Computed values

When CaSc2SnO6 in R-3 is calculated with GGA-PBE, the C13 is 59.90 GPa, the C33 is 208.0 GPa, the C44 is 53.95 GPa, the Hill-averaged Poisson ratio is 0.270, the longitudinal sound velocity vl (polycrystalline) is 7.105 km s⁻¹ and the speed of sound (shear waves, polycrystal) is 3.989 km s⁻¹.

We ran GGA-PBEsol on LiAg2 in P-3m1 and found that its C13 is 34.40 GPa, its C33 is 114.1 GPa, its C44 is 17.63 GPa, its Hill-averaged Poisson ratio is 0.340, its longitudinal sound velocity vl (polycrystalline) is 3.756 km s⁻¹ and its speed of sound (shear waves, polycrystal) is 1.850 km s⁻¹.

We ran GGA-PBE on NaLiTa2O6 in R3 and found that its C13 is 62.61 GPa, its C33 is 221.1 GPa, its C44 is 64.58 GPa, its Hill-averaged Poisson ratio is 0.226, its longitudinal sound velocity vl (polycrystalline) is 5.400 km s⁻¹ and its speed of sound (shear waves, polycrystal) is 3.215 km s⁻¹.

We ran GGA-PBEsol on InScO3 in R-3c and found that its C13 is 92.24 GPa, its C33 is 184.3 GPa, its C44 is 63.78 GPa, its Hill-averaged Poisson ratio is 0.338, its longitudinal sound velocity vl (polycrystalline) is 6.391 km s⁻¹ and its speed of sound (shear waves, polycrystal) is 3.162 km s⁻¹.

We ran r²SCAN on InGaAlN3 in P63mc and found that its C13 is 97.59 GPa, its C33 is 363.7 GPa, its C44 is 73.01 GPa, its Hill-averaged Poisson ratio is 0.283, its empirical Vickers hardness estimate is 13.47 GPa and its longitudinal sound velocity vl (polycrystalline) is 7.212 km s⁻¹.

When InGa3Sb4 in P-4m2 is calculated with GGA-PBEsol (remark: doubtful), the C13 is 36.40 GPa, the C33 is 74.82 GPa and the C44 is 30.30 GPa.

When TiZrC2 in P4/mmm (constrained to the TiTaC2 lattice) is calculated with GGA-PBE, the C13 is 144.6 GPa, the C33 is 681.5 GPa, the C44 is 173.9 GPa, the Hill-averaged Poisson ratio is 0.239, the longitudinal sound velocity vl (polycrystalline) is 9.683 km s⁻¹ and the speed of sound (shear waves, polycrystal) is 5.674 km s⁻¹.

When In8TeSSe6 in R3m is calculated with PBE+D3(BJ), the C13 is 12.10 GPa, the C33 is 31.93 GPa, the C44 is 10.15 GPa and the Hill-averaged Poisson ratio is 0.260.